Simulation summary

Cu in Fm-3m, C-H pair (interstitial C and interstitial H), 108-site supercell, 4.38 Å apart, sharing no host neighbours, C beside 6 Cu, H beside 6 Cu by PBEsol on rescaled r²SCAN geometries (remark: not checked against measurements) → binding energy Eb (positive values indicate an attractive interaction) 0.007 eV